Calculated properties

With r2SCAN+rVV10, we obtain for the reaction O-H* + SiH3Me → O-SiH2Me* + H2 (SiH3Me = methylsilane) on OH-terminated amorphous HfO2 (6.7 OH nm⁻²) (1.19 nm² periodic slab model) (remark: one patch of a glass that a learned potential made; other bonds change too) a newly formed Si-O bond length in the product of 1.68 Å. With r2SCAN+rVV10, we obtain for the etch step (*O)3Si(CF3) + H2O(g) → (*O)2Si(CF3)(OH) + *OH (H2O breaking the Si-O back bond) on α-cristobalite SiO2(101) at a single-silanol coverage of 4.9 groups/nm² (lateral cell size: 1.63 nm²) a newly formed Si–O bond distance in the product state of 1.63 Å and a newly formed O–H bond distance in the product state of 0.98 Å. With r2SCAN+rVV10, we obtain for the etch step (*Si)3SiH + H2O(g) → (*Si)2SiH(OH) + *SiH (H2O breaking the Si-Si back bond) on Si(111) covered by 1 ML H (one per top Si atom) (in-plane supercell area: 1.15 nm2) a d(Si–O) of the new bond in the product of 1.67 Å and a d(Si–H) of the new bond in the product of 1.50 Å. With r2SCAN+rVV10, we obtain for the reaction O-H* + O-SiH2Cl* → (O)2SiH2* + HCl (later ligand exchange; following O-H* + SiH2Cl2 → O-SiH2Cl* + HCl; the grafted Si is bonded to one O of the surface) on hydroxylated α-Al2O3(0001) with 15.3 bridging OH/nm² (1.37 nm² simulation cell) a new Si-O bond length in the product of 1.65 Å. With r2SCAN+rVV10, we obtain for the etch step (*N)3Si(NH2) + H2O(g) → (*N)3Si(OH) + NH3(g) (H2O replacing NH2) on β-Si3N4(10-10) with 4.5 NH2 and 4.5 NH per nm² (1.32 nm² cell) a newly formed Si–O bond distance in the product state of 1.64 Å.